At the PBEsol on HSE06 geometries level, the complex formed by a Nb substitutional on Zr and a native O interstitial in monoclinic zirconium dioxide (charge 0, spin 1/2, about C1 symmetry, nucleus: Zr with 8 O at 2.07 to 2.36 Å, 2.12 Å from the atom with the most spin) (remark: this charge is never the stable one; the isotropic part is numerically unsure by about 3 MHz; the isotropic part lacks core polarization) shows an isotropic hyperfine parameter a for zirconium-91 of 12.2 MHz.